DFT results

Ag2HgSiTeSe3 (P1) | r2SCAN+rVV10 | net magnetic moment: 0.00 μB per atom
trigonal Ca₉Sn₃O₂ (P3̄m1) | r²SCAN | net magnetic moment: 0.00 μB per atom
trigonal HgAs₂ (P3̄m1) | r2SCAN+rVV10 | net magnetic moment: 0.00 μB per atom
hexagonal elemental mercury (P6/mmm) | r²SCAN | net magnetic moment: 0.00 μB per atom
orthorhombic Fe₃Ni₆Ga (Cmmm) | r²SCAN | net magnetic moment: 1.20 μB per atom
brucite (magnesium dihydroxide) | r2SCAN+rVV10 | net magnetic moment: 0.00 μB per atom
full-Heusler Co₂CrAl | r²SCAN | net magnetic moment: 0.75 μB per atom [experimental value: saturation moment per atom 0.325 μB (low temperature compared to Tc, SQUID magnetometry)]
inverse spinel NFO (Imma) | r2SCAN+rVV10 | net magnetic moment: 0.29 μB per atom [experimental value: NiFe2O4 (spinel, Fd-3m): saturation moment per atom 0.314 μB]
trigonal CaCu₂S₂ (P3̄m1) | r²SCAN | net magnetic moment: 0.00 μB per atom
monoclinic MgCdZn₂S₄ (Pc) | r²SCAN | net magnetic moment: 0.00 μB per atom
monoclinic HfZr₂C₂ (C2/m) | PBEsol | net magnetic moment: 0.00 μB per atom
triclinic Pb₁₁BeSn₄Te₁₆ (P1) | HSEsol | net magnetic moment: 0.00 μB per atom
monoclinic Cs₂Pb₂Se₃ (C2/c) | r2SCAN+rVV10 | net magnetic moment: 0.00 μB per atom
orthorhombic YPd (Cmcm) | r2SCAN+rVV10 | net magnetic moment: 0.00 μB per atom
La7YAl8O24 (Pm-3m) | HSE06 | net magnetic moment: 0.00 μB per atom
hexagonal BaPb₃O₄ (P6̄2c) | r2SCAN+rVV10 | net magnetic moment: 0.00 μB per atom
triclinic Sn₁₅GeH₆₄ (P1) | rev-vdW-DF2 | net magnetic moment: 0.00 μB per atom
orthorhombic ScTi₃N (Pmn2₁) | r²SCAN | net magnetic moment: 0.00 μB per atom
orthorhombic Al₂HfO₅ (Cmcm) | r²SCAN | net magnetic moment: 0.00 μB per atom
monoclinic SrCaZn₂As₃ (C2/m) | r²SCAN | net magnetic moment: 0.00 μB per atom
tetragonal Si₁₅CS₃₂ (I4̄) | B3LYP | net magnetic moment: 0.00 μB per atom
monoclinic NaScSi₂O₆ (C2/c) | r²SCAN | net magnetic moment: 0.00 μB per atom
tetragonal La₂CdBi₄ (P4̄m2) | r2SCAN+rVV10 | net magnetic moment: 0.00 μB per atom
Sc10Sn3Te3 (P-62m) | r²SCAN | net magnetic moment: 0.21 μB per atom